- YNiAuZn3 (space group R3m): r²SCAN E_f -0.47 eV per atom
- NaCuMnGeO4 (space group P2/c): r2SCAN+U E_f -1.72 eV per atom
- Al2VO4 (space group Pma2): r2SCAN+U E_f -3.01 eV per atom
- Zr2As2Te (space group Pnma): r2SCAN+rVV10 E_f -1.06 eV per atom
- V2SiO6 (space group P21): r2SCAN+U E_f -2.63 eV per atom
- Eu3Hf3Sb4 (space group R-3m): r²SCAN E_f -0.67 eV per atom
- Ga8Si (space group P21/c): r²SCAN E_f 0.04 eV per atom
- BiZn2RhO5 (space group Cmcm): r2SCAN+rVV10 E_f -1.29 eV per atom
- Cd4Nb2O9 (space group P-3c1): r²SCAN E_f -2.07 eV per atom
- Be2B2O5 (space group C2): r2SCANh E_f -2.71 eV per atom
- Ni2FeNbO6 (space group R3): PBE0 E_f -1.98 eV per atom
- GeSb2Se5 (space group P21/c): HSE06+D3 E_f -0.26 eV per atom